Simulation summary

HSE06+D3(BJ) run on Ga2TeSe in No. 6 (remark: doubtful: it includes the strain energy of another functional's geometry) finished: energy of mixing from GaSe and GaTe in the R3m structure = 15.37 meV/atom